* Fe3Co4Ni5 [P4/mmm]: vdW-DF2 (remark: doubtful: it includes the strain energy of another functional's geometry) formation energy per atom 0.03 eV/atom
* La2Ni4Al3Si [P-4m2]: OFR2 (remark: doubtful: it includes the strain energy of another functional's geometry) formation energy per atom -0.58 eV/atom
* TiV3In2C2 [P3m1]: DFT (PBEsol) formation energy per atom -0.52 eV/atom
* EuPtAl2 [Cmcm]: hybrid DFT (HSE06) formation energy per atom -0.93 eV/atom
* Hf2TaWNi2Si6 [Cm]: DFT (r2SCAN) formation energy per atom -0.40 eV/atom
* Co3Ni2 [P4/mmm]: optB88-vdW formation energy per atom 0.01 eV/atom
* C5H4I2OS2 [C2/c]: rVV10 formation energy per atom -0.21 eV/atom
* BaSrMgLaTe4 [P2/m]: MS0 (remark: doubtful: it includes the strain energy of another functional's geometry) formation energy per atom -1.52 eV/atom
* Mg2Hg2Zn3CuS8 [Pm]: optB88-vdW (remark: doubtful: it includes the strain energy of another functional's geometry) formation energy per atom -0.80 eV/atom
* C14H12Ag2F6N4S4 [P-1]: DFT-LDA (remark: doubtful: it includes the strain energy of another functional's geometry) formation energy per atom -0.40 eV/atom
* Ta4Pd3Pt [Fmm2]: TPSS (remark: doubtful: it includes the strain energy of another functional's geometry) formation energy per atom -0.34 eV/atom
* Au2Ag6Bi [Immm]: hybrid DFT (HSE06) formation energy per atom 0.01 eV/atom
* Na4Au2I5Cl [C2/m]: AM05 (remark: doubtful: it includes the strain energy of another functional's geometry) formation energy per atom -0.94 eV/atom
* Mg5PrY2 [I4/mmm]: DFT (PBEsol) formation energy per atom -0.05 eV/atom
* ZnBAsO5 [P3121]: DFT (PBEsol) formation energy per atom -1.61 eV/atom
* Ba3ZnO4 [R-3c]: PBEsol+D3(BJ) (remark: doubtful: it includes the strain energy of another functional's geometry) formation energy per atom -2.40 eV/atom
* Ca8Bi3AsO2 [Amm2]: DFT (PBEsol) formation energy per atom -1.62 eV/atom
* Mo2Ru7Co [P3m1]: DFT (r2SCAN) formation energy per atom 0.09 eV/atom
* SrNbPSe2 [P4/mmm]: SevenNet-l3i5 (machine-learned potential) formation energy per atom -0.92 eV/atom
* Ga7AlTe8 [P3m1]: r²SCAN+D3(BJ) formation energy per atom -0.42 eV/atom
* RbKNaAuF6 [F-43m]: LAK formation energy per atom -2.34 eV/atom
* Te2As2Se [R-3m]: rev-vdW-DF2 formation energy per atom -0.07 eV/atom
* Mg2BeHg9S6Te6 [Cm]: DFT (r2SCAN) formation energy per atom -0.38 eV/atom
* AuAlTiSe4 [I-4]: SevenNet-l3i5+D3(BJ) (machine-learned potential) formation energy per atom -0.62 eV/atom